## Ca2Sc2Sb2P [I4/mmm, no. 139], (1 0 0) surface, thickness t = 9.7 Å
SG4 results
D(E) averaged from about 0.2 eV below to about 0.2 eV above E_F: 0.718 states/eV per atom

## Ti2NbSn [Ama2], (110) surface, 8.5 Å film
HSE06 results
D(E) averaged from about 0.2 eV below to about 0.2 eV above E_F: 0.783 states/eV per atom

## CoAg3Al3 [R3m, no. 160], (11-20) surface, thickness t = 5.7 Å
PBEsol results
remark: doubtful: the cells may differ in a second way, such as a distortion that only some of them made, so their differences needn't come from the stated change
D(E) averaged from about 0.2 eV below to about 0.2 eV above E_F: 0.479 states/eV per atom
spin polarization near E_F: -17.62 %

## Pd5Zn2Al [I4/mmm], (100) surface, 10.0 Å film
PBEsol results
D(E) averaged from about 0.2 eV below to about 0.2 eV above E_F: 0.366 states/eV per atom